Calculated properties

Calculations on a 6-atom Al cluster on bare C54-TiSi2(001) (lowest form found, unreacted with the surface) with RPBE (remark: the same calculation in r2SCAN+rVV10 missed its lab check; a larger cell may hold a lower, longer shape; the thin slab distorts; the surface is metastable, as it has a lower form) yield an energy per atom relative to the bulk metal of -0.02 eV, a binding energy per atom against free atoms (positive if bound) of 3.18 eV, an energy to split into adsorbed clusters of 4 and 2 atoms of 0.37 eV and an energy to split into adsorbed clusters of 3 and 3 atoms of 0.29 eV. Calculations on a 3-atom Fe cluster on Ti(0001) (lowest form found, unreacted with the surface) with GGA-PBEsol (remark: the same calculation in r2SCAN+rVV10 missed its lab check; rests on an intact structure that is metastable against reacting with the surface; the program warned about an electronic state; the slab's magnetism may be an artefact; its magnetic state differs between methods) yield an energy per atom relative to the bulk metal of 0.40 eV and a binding energy per atom against free atoms (positive if bound) of 5.26 eV. Calculations on a 4-atom Pd cluster on bare NiAl(110) (lowest form found, unreacted with the surface) with r²SCAN+rVV10 (remark: this method missed its lab check; a larger cell may hold a lower, longer shape; this method wrongly makes the bulk metal magnetic) yield an energy per atom relative to the bulk metal of 0.08 eV. Calculations on a 3-atom Pt cluster on β-Si3N4(10-10) with 4.5 NH2 and 4.5 NH per nm² (lowest form found, unreacted with the surface) with GGA-PBEsol (remark: the same calculation in r2SCAN+rVV10 missed its lab check; may include a change of the surface itself) yield an energy per atom relative to the bulk metal of 2.07 eV.